Calculations on MoWN₂ in P3m1 with DFT (PBEsol) yield a lattice constant a of 2.835 Å, a lattice constant c of 11.41 Å, a density of 12.87 g/cm³, a mean distance to the nearest neighbour of 2.147 Å, a shortest distance from W to its first shell of neighbours of 2.124 Å and a longest distance from W to its first shell of neighbours of 2.230 Å.

Calculations on Ag₂BaSe₂ in I4/mmm (biaxially strained by +1% in the (001) plane) with DFT (PBE) yield a lattice constant a of 4.286 Å, a lattice constant c of 14.03 Å, a density of 6.582 g/cm³, a mean distance to the nearest neighbour of 2.933 Å, a shortest distance from Se to its first shell of neighbours of 2.796 Å and a longest distance from Se to its first shell of neighbours of 2.796 Å.